Calculated properties

compound; space group; case; theory; remark; result
CH3CH2C_ad → CH3CHC_ad + H_ad on Al-terminated γ-TiAl (110); -; -; r2SCAN+rVV10//rev-vdW-DF2; "not checked against measurements; the slab's lower magnetic state isn't used"; energy change of the surface reaction, each species adsorbed on its own 0.00 eV
bare W(110) surface; -; "reaction [C11H19O2]* + Hf(NMe2)4 → NMe2* + [C11H19O2]Hf(NMe2)3* (Hf(NMe2)4 = tetrakis(dimethylamido)hafnium) at a full inhibitor layer of 2,2,6,6-tetramethyl-3,5-heptanedione (enol) (bound by Hthd → C11H19O2* + ½ H2; 1.3 per nm²), 1.48 nm² slab cell, gas phase at 10 Pa"; transition-state theory on optB88-vdW//r2SCAN+rVV10; "not checked against measurements; from a constrained structure, not a true saddle; with estimated vibrations"; base-10 logarithm of the unimolecular rate constant from the adsorbed state in s⁻¹ at 250 °C -40.4
thermal ALD of Al3Ta on Al-terminated Al3Ta(110) from TaCp(CO)4, then AlCl3, then H2; -; doses: 10 Pa for 2 s then 100 Pa for 10 s then 100 Pa for 10 s, with 5 s purges; a mean-field microkinetic model on rev-vdW-DF2 (worse than guessing on published processes); "this model missed its lab check; the model has no sink for the precursor's carbon, so any that stays limits growth; saturation is unsure, as dense layers rebuild the surface; no growth of Al3Ta, with solid TaC favoured; that may be false, as this functional puts deposition too far uphill; not yet steady"; "net Al gain per ALD cycle at a substrate temperature of 300 °C -0.076 atoms/nm²; net Ta gain per ALD cycle at a substrate temperature of 300 °C 0.00 atoms/nm²"
InGaZnO4 (amorphous); -; "O atom (neighbours Ga at 1.89 Å (which has 3 O), Zn at 1.99 Å (4 O), Zn at 2.01 Å (4 O), Ga at 2.34 Å (5 O); 1.63 Å from the defect) at an O vacancy holding one H (charge -1; as H on metal; the missing O was bonded to 2 Ga and 2 Zn; nearest metals Zn at 2.0 Å, Ga at 2.0 Å, Zn at 2.0 Å, Ga at 2.4 Å and Zn at 3.3 Å)"; LAK ΔSCF on r2SCAN geometries; "not checked against measurements; a learned potential made the glass; metals trap two of the electrons, and in HSE06 such forms are almost never as stable as charge +1; without the cell's charged background, about 0.2 eV higher per unit of positive charge"; O 1s binding energy relative to the average for oxygen in the defect-free film -0.67 eV
rock-salt magnesium oxide; -; Mn atom occupying a Mg lattice site (Mn_Mg), charge state +2, 3 unpaired electrons; HSE06; -; "nearest-neighbor Mn–O distance (6 O atoms) 1.94 Å; force constant k of the Mn–O stretch (6 nearest O atoms) 4.6 eV/Å²"
α-arsenic triselenide; -; Sb atom occupying a Se lattice site (Sb_Se), 4e site, 2-fold As coordination, ⟨d⟩ = 2.45 Å; DD-RSH-CAM; this method missed its lab check on levels; "0–0 transition energy for hole capture starting from charge state -1 1.13 eV; reorganisation energy λ for hole capture by a centre of charge -1 0.14 eV; average phonon energy ⟨ħω⟩ for hole trapping at a defect of charge -1 20 meV; lower limit of the Huang-Rhys parameter for hole capture at q = -1 7.2; classical barrier ΔEb for non-radiative hole capture in the -1 charge state 1.71 eV; peak photon energy emitted if hole capture by the -1 charge state is radiative 0.99 eV"
gas-phase dissociative attachment (e + H2SO4 → OH⁻ + SO2(OH)); -; parent molecule: sulfuric acid; B2GP-PLYP-D3(BJ)//ωB97X-D3(BJ); not checked against measurements; minimum energy thermochemically required for the reaction at 0 K 2.01 eV
bond scission in SiH2F2* yielding SiHF2* + H* on hexagonal MoSi2(10-11) terminated by Si atoms; -; -; harmonic transition-state theory on rev-vdW-DF2; "this method missed its lab check on barriers; the surface itself rearranges; a pose with a barely broken bond is lower; the saddle is mainly another motion than the bond's breaking"; log10 of the reverse reaction rate per site in s⁻¹ at unit coverages and 300 °C 4.1
L12 Pd3Sn; Pm-3m; r2SCAN structure; LAK + Boltzmann transport with a constant mean free path; the same calculation in r2SCAN missed its lab check; ordinary Hall coefficient R0 in the weak-field limit at 295 K (negative for electron-like carriers) 30.8 ×10⁻¹⁰ m³/C
Si(nPr)Cl3 adsorbed on amorphous HfO2 with 6.7 OH per nm²; -; molecular adsorption, coverage 0.84 nm⁻²; ωB97M-V//r2SCAN+rVV10; "not checked against measurements; one small patch, and a learned potential made the glass; at best metastable, as a reacted form is lower in r2SCAN+rVV10"; adsorption energy E_ads (negative = exothermic) -1.03 eV
bare Ru(0001) surface; -; "reaction EtI → C2H4* + I* + H* (in which further bonds part too; EtI = iodoethane), 1.01 nm² supercell"; r2SCAN+rVV10; "this method missed its lab check on barriers; a lower path may exist; a structure isn't fully relaxed; its electronic state is in doubt"; "ΔE‡ (from the adsorbed state) 0.14 eV; transition-state level, with the zero of energy at the separated reactants -1.48 eV"
a-InZnO (In:Zn = 1:5); -; "Zn atom (bonded to 4 O; 2.52 Å from the defect) at interstitial H (charge +1; as a hydroxyl; nearest metals Zn at 2.5 Å, Zn at 2.5 Å, Zn at 2.5 Å, Zn at 2.6 Å and Zn at 2.7 Å)"; r2SCAN; "not checked against measurements; a learned potential made the glass; without the cell's charged background, about 0.2 eV higher per unit of positive charge; with the core hole its sign may differ"; "ΔEB(Zn 1s, initial state) with respect to the pristine-film Zn average 0.24 eV; initial-state Zn 1s core-level binding energy shift relative to the same atom in the defect-free structure 0.17 eV"
tetragonal PbTiO3(001) thin film (space group P4mm) with palladium (001) top and bottom electrodes shorted together; -; 16 cation planes thick, ending in TiO2 below and PbO above, fcc Pd strained to fit the film, abrupt single-domain model, polarized away from the top interface, planes counted from the interface that the polarization points away from; r2SCAN+rVV10; not checked against measurements; "cation ⟨q_Bader⟩ in cation layer 13 1.44 e; cation ⟨q_Bader⟩ in cation layer 14 2.32 e; cation ⟨q_Bader⟩ in cation layer 15 1.44 e; cation ⟨q_Bader⟩ in cation layer 16 2.13 e"
rutile TiO2 with 2 Ti replaced by Al and 2 interstitial hydrogen in a supercell of 8 formula units; -; minimum-energy configuration among those examined, no residual stress, sp. gr. P1, rutile parent-cell axes (a ≤ b); LDA; not checked against measurements; "cell length a 4.412 Å; unit cell parameter b 4.651 Å; unit cell parameter c 2.896 Å; V per formula unit 29.71 Å3; maximum deviation of the cell angles from 90° 1.5 °"
gaseous Fe(iPr-amd)3; -; iPr-amd: N,N'-diisopropylacetamidinato; PBE0-D3(BJ); a ground state's spin is unsure; "electric dipole moment 0.16 D; E(HOMO) -5.18 eV; theoretical HOMO-LUMO separation 3.58 eV; ZPVE 1927.7 kJ/mol; S°(298 K) 978 J/(mol K); harmonic frequency of the strongest IR band 1579 cm-1"
MoSi2-type Ti2Pd; -; structure optimized with r2SCAN; r2SCAN with spin–orbit coupling; -; ⟨vF⟩ 4.80 ×10⁵ m/s
4H-silicon carbide; P63mc; vacancy–P complex (V_Si–P_Si), 4H polytype, charge -2, spin 1/2, on the hexagonal site of Si and the quasi-cubic site of Si, about C1 symmetry, nucleus: C with 4 Si at 1.88 to 1.90 Å, 2.92 Å from the atom with the most spin; PBEsol on HSE06 geometries; -; "carbon-13 contact hyperfine coupling 11.8 MHz; ¹³C anisotropic hyperfine parameter b (A∥ = a + 2b) 5.90 MHz; ∫(ρ↑ − ρ↓) dV over the atom's Voronoi cell 0.052 electrons"
cassiterite (tin dioxide); -; N atom occupying an O lattice site (N_O), charge +3, spin 1, about C1 symmetry, nucleus: O with 3 Sn at 2.05 to 2.09 Å, 2.55 Å from the atom with the most spin; HSE06; this charge is never the stable one; "¹⁷O principal hyperfine coupling constant (smallest in magnitude) -3.22 MHz; ¹⁷O A-tensor eigenvalue of intermediate magnitude -3.76 MHz; largest-magnitude principal value of the ¹⁷O hyperfine tensor -17.2 MHz; core-polarization contribution to the ¹⁷O isotropic hyperfine coupling constant 3.61 MHz"
gas-phase dissociative electron attachment e⁻ + GaBr3(SMe2) → GaBr3⁻ + Me2S; -; -; ωB97M-V//ωB97X-D3(BJ); not checked against measurements; minimum energy thermochemically required for the reaction at 0 K -0.94 eV
SiF3CH3 adsorbed on Si-terminated C49-TiSi2(021) (axes a < c < b); -; -; r2SCAN+rVV10//rev-vdW-DF2; the same calculation in rev-vdW-DF2 missed its lab check; "E_ads (negative if bound) -0.30 eV; E_f (vs. CH4(g), SiH4(g), HF(g), H2(g)) -4.42 eV"
gas-phase fragmentation of the Si(GeH3)Cl3⁻ anion to Si(GeH3)Cl2⁻ and atomic chlorine; -; -; ωB97M-V//ωB97X-D3(BJ); not checked against measurements; D(0 K) 2.62 eV
iridium; Fm-3m; freestanding 1.16-nm-thick (100)-oriented thin film, 6 atomic planes, ordered array of 6.7 H adatoms per nm² on the upper surface; r2SCAN; -; "relaxed interlayer distance between layers 1 and 2 from the top 1.844 Å; relaxed interlayer distance between layers 2 and 3 from the top 1.934 Å; relaxed interlayer distance between layers 3 and 4 from the top 1.937 Å"
gaseous BiH2(NHtBu); -; -; PBE0-D3(BJ); -; "smallest Bi-H interatomic distance, central atom to ligand 1.788 Å; longest Bi-H bond length, centre to ligand 1.803 Å; d_Bi-N (central atom-ligand bond) 2.140 Å; IAO atomic charge at the Bi centre 0.58 e; q(Bi) of the central atom from Bader analysis 1.06 e"
amorphous indium gallium zinc oxide with an atomic ratio of In:Ga:Zn = 3:1:1; -; "O atom (bonded to 2 In and 1 Ga; 3.95 Å from the defect) at an O vacancy holding two H (charge +2; as one H on metal and a hydroxyl; the missing O was bonded to 3 In and 1 Ga; nearest metals Ga at 1.7 Å, In at 2.3 Å, In at 2.6 Å, In at 2.9 Å and In at 3.3 Å)"; HSE06 on r2SCAN geometries; "such values missed their lab check; a learned potential made the glass"; ¹⁷O quadrupolar coupling constant C_Q 5.43 MHz